Computed values

Task: estimate the DFT-PBEsol result for lutetium cobalt ruthenium boride (Lu2Co3Ru3B4) in Cmmm, no. 65.
Answer: ρ 10.43 g/cm^3, average nearest-neighbor distance ⟨dNN⟩ 2.226 Å, cell parameter a 5.279 Å, b lattice parameter 9.021 Å, cell length c 5.839 Å and average distance from Co to its 4 nearest neighbors 2.094 Å